| formula | space group | system | method | result |
|---|---|---|---|---|
| thoreaulite (SnTa₂O₆) | - | - | rVV10 | computed Eg 2.31 eV |
| CuCa₂F₈ | C2/m | (010) biaxial strain, ε = +1% | r2SCAN | mean atomic volume 13.1 Å³ per atom |